| compound | space group | method | result |
|---|---|---|---|
| ZnNb6Te8 | P-3 | HSE06 | theoretical band gap 0.00 eV |
| CsMnAs | P4/nmm | r2SCAN+rVV10 | principal component of the electric field gradient at the cesium site 0.113 ×10²¹ V/m²; η of the EFG at Cs 0.00; magnitude of the Cs quadrupole coupling constant 0.0093 MHz; max. NQR freq. (Cs) 0.002 MHz; principal component of the electric field gradient at the manganese site 2.54 ×10²¹ V/m²; η of the EFG at Mn 0.00 |